Simulation summary

AlSi2O6 (C222), Ge substituting for Al, 1 in 4
functional: DFT-PBEsol
density of electronic states g(E) within roughly 0.4 eV on either side of the Fermi level: 0.564 states/eV per atom

Pt4Mg8YCaSr2 (Cm)
functional: DFT-HSE06
density of electronic states g(E) within roughly 0.4 eV on either side of the Fermi level: 0.458 states/eV per atom
energy relative to the composition-weighted average of SrCaMg4Pt2 and SrYMg4Pt2 in their Amm2 forms: 1.373 meV/atom

orthorhombic copper germanium selenide (Imm2), substitutional Au on the Ge site (Au_Ge), substituted fraction x = 1/5
functional: DFT-r2SCAN
density of electronic states g(E) within roughly 0.4 eV on either side of the Fermi level: 0.317 states/eV per atom

titanium(III) sulfide (Ti2S3) (R-3)
functional: r²SCAN+rVV10
density of electronic states g(E) within roughly 0.4 eV on either side of the Fermi level: 0.581 states/eV per atom

In5RuLa (P4/mmm), neutral vacant Ru site (Va_Ru), 28-atom supercell
functional: DFT-HSE06
density of electronic states g(E) within roughly 0.4 eV on either side of the Fermi level: 0.319 states/eV per atom

Al2ZnW (I-4m2), neutral Zn-on-Al antisite defect (Zn_Al) (site 2 of 2), 36-atom supercell
functional: r²SCAN+SOC
density of electronic states g(E) within roughly 0.4 eV on either side of the Fermi level: 0.202 states/eV per atom

NiPdMgO4 (Imma)
functional: BEEF-vdW
density of electronic states g(E) within roughly 0.4 eV on either side of the Fermi level: 0.319 states/eV per atom
spin polarization near EF: 31.40 %
maximum atom-resolved spin moment: 1.481 μ_B

GaRhV2 (I4/mmm)
functional: DFT-HSE06
density of electronic states g(E) within roughly 0.4 eV on either side of the Fermi level: 0.392 states/eV per atom

AlGa7N5P3 (P3m1)
functional: DFT-r2SCAN
density of electronic states g(E) within roughly 0.4 eV on either side of the Fermi level: 0.041 states/eV per atom

cubic tantalum carbide, substitutional Fe on the Ta site (Fe_Ta), substituted fraction x = 1/16
functional: DFT-PBEsol
density of electronic states g(E) within roughly 0.4 eV on either side of the Fermi level: 0.382 states/eV per atom
spin polarization near EF: 3.42 %
maximum atom-resolved spin moment: 2.439 μ_B

CaNi2O5 (Cmcm)
functional: PBEsol+SOC
remark: not the ground state
density of electronic states g(E) within roughly 0.4 eV on either side of the Fermi level: 0.552 states/eV per atom
maximum atom-resolved spin moment: 0.858 μ_B
highest atom-resolved orbital moment mL in absolute value: 0.072 μ_B

AlWO4 (Cmmm), substitutional B on the O site (B_O) (next to 1 Al and 2 W), dopant: B, 12.5%
functional: DFT (LDA)
density of electronic states g(E) within roughly 0.4 eV on either side of the Fermi level: 0.293 states/eV per atom

CuAg3Ba4 (Pmm2), neutral vacant Ba site (Va_Ba) (next to 3 Ag and 4 Cu), 32-atom supercell
functional: HSE12
density of electronic states g(E) within roughly 0.4 eV on either side of the Fermi level: 0.571 states/eV per atom

In2CaBa2Sb4 (C2/m), neutral vacant Ba site (Va_Ba), 36-atom supercell
functional: HSE12s
density of electronic states g(E) within roughly 0.4 eV on either side of the Fermi level: 0.162 states/eV per atom

AlPt3Y2Ge4 (P-4m2), substitutional Pb on the Ge site (Pb_Ge) (site 3 of 3), substituted fraction x = 1/16
functional: r²SCAN+SOC
density of electronic states g(E) within roughly 0.4 eV on either side of the Fermi level: 0.276 states/eV per atom

GaFe8Hf3 (Cm), neutral Fe-on-Hf antisite defect (Fe_Hf) (next to 12 Fe, 3 Ga and 1 Hf), 36-atom supercell
functional: vdW-DF2
density of electronic states g(E) within roughly 0.4 eV on either side of the Fermi level: 0.983 states/eV per atom
spin polarization near EF: -9.67 %
net spin magnetization integrated over the cell: 37.11 μ_B
maximum atom-resolved spin moment: 2.589 μ_B

Al7Au (Fm-3m), neutral vacant Au site (Va_Au), 64-atom supercell
functional: DFT-r2SCAN
density of electronic states g(E) within roughly 0.4 eV on either side of the Fermi level: 0.346 states/eV per atom

PdPt5Fe4 (P4/mmm), substitutional Ni on the Fe site (Ni_Fe) (site 2 of 2), dopant: Ni, 25%
functional: LAK
density of electronic states g(E) within roughly 0.4 eV on either side of the Fermi level: 0.719 states/eV per atom
spin polarization near EF: -56.43 %
net spin magnetization integrated over the cell: 12.91 μ_B
maximum atom-resolved spin moment: 3.372 μ_B

VTi2Si6 (C222), neutral vacant Ti site (Va_Ti), 36-atom supercell
functional: r²SCAN+D3(BJ)
density of electronic states g(E) within roughly 0.4 eV on either side of the Fermi level: 0.371 states/eV per atom

PbFe3Ba4O12 (Im-3m)
functional: N12
density of electronic states g(E) within roughly 0.4 eV on either side of the Fermi level: 0.345 states/eV per atom
maximum atom-resolved spin moment: 2.896 μ_B

FeCo2NiB4 (Pm), Ru substituting for Fe, 1 in 4
functional: optB86b-vdW
density of electronic states g(E) within roughly 0.4 eV on either side of the Fermi level: 0.400 states/eV per atom

FeMn3Y2Si4 (P-4m2), substitutional Ni on the Fe site (Ni_Fe), substituted fraction x = 1/4
functional: DFT-PBEsol
density of electronic states g(E) within roughly 0.4 eV on either side of the Fermi level: 0.629 states/eV per atom
spin polarization near EF: -18.78 %
net spin magnetization integrated over the cell: 23.97 μ_B
maximum atom-resolved spin moment: 2.029 μ_B

AuPd4Ba2Sb3 (P-4m2), neutral vacant Pd site (Va_Pd) (site 1 of 3), 30-atom supercell
functional: vdW-DF2
density of electronic states g(E) within roughly 0.4 eV on either side of the Fermi level: 0.514 states/eV per atom

Ge3SiC4 (Pm), substitutional Ga on the Si site (Ga_Si), substituted fraction x = 1/4
functional: SG4
density of electronic states g(E) within roughly 0.4 eV on either side of the Fermi level: 0.247 states/eV per atom

Al3RhMg2 (P63/mmc), neutral Mg-on-Rh antisite defect (Mg_Rh), 36-atom supercell
functional: MVS
density of electronic states g(E) within roughly 0.4 eV on either side of the Fermi level: 0.310 states/eV per atom

Al5Pt4Rh (P4/m)
functional: SOGGA
density of electronic states g(E) within roughly 0.4 eV on either side of the Fermi level: 0.369 states/eV per atom

SnHgCu2S2Te2 (C2), substitutional Mg on the Cu site (Mg_Cu), substituted fraction x = 1/8
functional: HSE12
density of electronic states g(E) within roughly 0.4 eV on either side of the Fermi level: 0.164 states/eV per atom

Ir2TaZrSi2 (P21/m), substitutional Sc on the Ta site (Sc_Ta), substituted fraction x = 1/4
functional: DFT-r2SCAN
density of electronic states g(E) within roughly 0.4 eV on either side of the Fermi level: 0.456 states/eV per atom

V5BGe3 (P63/mcm), substitutional Cr on the vanadium site (Cr_V) (8-fold site), substituted fraction x = 1/20
functional: WC
density of electronic states g(E) within roughly 0.4 eV on either side of the Fermi level: 0.779 states/eV per atom

HfMoGe (Pnma)
functional: DFT-r2SCAN
density of electronic states g(E) within roughly 0.4 eV on either side of the Fermi level: 0.416 states/eV per atom

Ir2RuY4 (R-3m), neutral Y-on-Ir antisite defect (Y_Ir), 28-atom supercell
functional: DFT-HSE06
density of electronic states g(E) within roughly 0.4 eV on either side of the Fermi level: 0.486 states/eV per atom

LaAuGa5 (P4/mmm)
functional: DFT-r2SCAN
density of electronic states g(E) within roughly 0.4 eV on either side of the Fermi level: 0.377 states/eV per atom